Compound  System  Theory  Remark  Enthalpy of reaction at 298 K [eV]
reaction MoOF4(g) + 2 Al(CH3)3(g) → Mo(s) + 2 Al(CH3)F2(g) + CO(g) + 3 CH4(g)  -  ωB97M-V with measured sublimation enthalpies  this method missed its lab check  -6.04
the reaction Ru(CH2CHCHCH2)(PhEt)(g) + 4 NH3(g) → Ru(s) + PhEt(g) + 4 HCN(g) + 7 H2(g)  PhEt: ethylbenzene  ωB97M(2) with measured sublimation enthalpies  the same calculation in ωB97M-V missed its lab check  6.20
reaction Ir(EtCp)(chd)(g) + 13 HCOOH(g) → Ir(s) + 26 CO(g) + 43/2 H2(g)  chd: 1,3-cyclohexadiene  ωB97M(2) with measured sublimation enthalpies  the same calculation in ωB97M-V missed its lab check  20.38
reaction Rh(CH2CHCH2)(CO)2(g) + 3/2 HCOOH(g) → Rh(s) + 3/2 CO2(g) + 3/2 C2H2(g) + 2 CO(g) + 5/2 H2(g)  -  CCSD(T) with measured sublimation enthalpies  -  3.13